According to r²SCAN, SrCu<sub>2</sub>TiS<sub>4</sub> (I222) has an electron mass (along c) of 0.79 m_e, an electron mass (along a) of 2.2 m_e and an electron mass (along b) of 3.9 m_e.

According to r²SCAN+rVV10, NbOI<sub>2</sub>Br (C2) has an electron mass (at 5° from c) of 2.8 m_e, an electron mass (along b) of 6.8 m_e and an electron mass (at 5° from the normal to the bc plane) of 35 m_e.

According to r²SCAN+rVV10, Ca3SnSe4 (Cmmm) has an electron mass (along c) of 0.35 m_e, an electron mass (along a) of 0.37 m_e and an electron mass (along b) of 0.84 m_e.

According to r²SCAN+rVV10, GeH<sub>2</sub>At<sub>2</sub> (C2/m) has an electron mass (along a) of 0.17 m_e, an electron mass (along b) of 0.18 m_e and an electron mass (along c) of 1.7 m_e.

At the r²SCAN+rVV10 level, C<sub>15</sub>H<sub>15</sub>N<sub>5</sub>O<sub>3</sub>Zn (P-1) shows an electron mass (at 10° from a) of 9.3 m_e and an electron mass (at 8° from [01−1]) of 30 m_e.

At the r²SCAN+rVV10 level, K2NaInCl6 (P21/c) shows an electron mass (along b) of 0.70 m_e, an electron mass (at 11° from the normal to the ab plane) of 0.75 m_e and an electron mass (at 11° from a) of 0.86 m_e.

At the r²SCAN+rVV10 level, C<sub>12</sub>H<sub>22</sub>CaO<sub>14</sub> (C2) shows an electron mass (along b) of 3.4 m_e, an electron mass (at 4° from c) of 5.0 m_e and an electron mass (at 4° from the normal to the bc plane) of 27 m_e.

According to r²SCAN+rVV10, NaYGe<sub>2</sub>Br<sub>8</sub> (P-1) has an electron mass (along [1−10]) of 0.22 m_e, an electron mass (at 13° from [110]) of 3.2 m_e and an electron mass (at 12° from c) of 9.1 m_e.

According to r²SCAN+rVV10, C<sub>28</sub>H<sub>34</sub>N<sub>4</sub>O<sub>4</sub> (P-1) has an electron mass (at 10° from [110]) of 30 m_e.

According to r²SCAN+U, CdInVF<sub>6</sub> (C2) has an electron mass (at 17° from [101]) of 10 m_e, an electron mass (along b) of 30 m_e and an electron mass (at 18° from [10−1]) of 31 m_e.

According to r²SCAN+rVV10, RhICl2 (C2/m) has an electron mass (at 3° from the normal to the ab plane) of 1.3 m_e, an electron mass (at 3° from a) of 1.8 m_e and an electron mass (along b) of 2.8 m_e.

According to r²SCAN+rVV10, C14H12CoN2O10 (P-1) has an electron mass (at 20° from a) of 0.81 m_e, an electron mass (at 28° from the normal to the ac plane) of 2.0 m_e and an electron mass (at 5° from [11−1]) of 5.7 m_e.

At the r²SCAN+rVV10 level, C<sub>16</sub>H<sub>14</sub>CoN<sub>8</sub> (P2<sub>1</sub>/c) shows an electron mass (along c) of 2.4 m_e, an electron mass (along b) of 6.7 m_e and an electron mass (normal to the bc plane) of 21 m_e.

According to r²SCAN, Na3P (P63cm) has an electron mass (in the ab plane) of 0.16 m_e and an electron mass (along c) of 0.14 m_e.

At the r²SCAN+rVV10 level, Fr<sub>5</sub>Rb<sub>3</sub>H<sub>8</sub> (R-3m) shows an electron mass (in the ab plane) of 0.44 m_e and an electron mass (along c) of 0.42 m_e.

At the r²SCAN level, ZrO<sub>2</sub> (Pbca) shows an electron mass (along c) of 0.59 m_e, an electron mass (along b) of 1.1 m_e and an electron mass (along a) of 3.3 m_e.

According to r²SCAN+U+rVV10, Mn<sub>3</sub>In<sub>2</sub>Br<sub>8</sub> (C2/m) has an electron mass (at 9° from the normal to the bc plane) of 2.4 m_e, an electron mass (at 9° from c) of 3.9 m_e and an electron mass (along b) of 5.8 m_e.

At the r²SCAN level, KTlTiO<sub>3</sub> (C2/c) shows an electron mass (along b) of 0.54 m_e, an electron mass (at 9° from [101]) of 0.75 m_e and an electron mass (along [10−1]) of 4.2 m_e.

At the r²SCAN+rVV10 level, Cs<sub>3</sub>NaTh<sub>2</sub>S<sub>6</sub> (C2/m) shows an electron mass (at 10° from a) of 0.63 m_e, an electron mass (along b) of 0.78 m_e and an electron mass (at 10° from the normal to the ab plane) of 0.93 m_e.

According to r²SCAN, K<sub>3</sub>Hg<sub>2</sub>CdF<sub>9</sub> (P-3m1) has an electron mass (in the ab plane) of 0.43 m_e and an electron mass (along c) of 0.47 m_e.

According to r²SCAN, AgSbSe<sub>2</sub> (C2/c) has an electron mass (at 5° from a) of 0.096 m_e, an electron mass (along b) of 0.25 m_e and an electron mass (at 5° from the normal to the ab plane) of 1.4 m_e.

At the r²SCAN+rVV10 level, C<sub>6</sub>H<sub>14</sub>N<sub>4</sub>O<sub>6</sub> (P2<sub>1</sub>/c) shows an electron mass (at 11° from the normal to the bc plane) of 12 m_e, an electron mass (along b) of 21 m_e and an electron mass (at 11° from c) of 36 m_e.

At the r²SCAN+rVV10 level, ordered Sr<sub>3</sub>Sb<sub>0.5</sub>P<sub>1.5</sub> (P2<sub>1</sub>/m) shows an electron mass (at 7° from [10−1]) of 0.41 m_e, an electron mass (along b) of 0.42 m_e and an electron mass (at 9° from [101]) of 0.61 m_e.

At the r²SCAN level, CrRuP (Pnma) shows an electron mass (along a) of 1.1 m_e, an electron mass (along c) of 1.7 m_e and an electron mass (along b) of 2.2 m_e.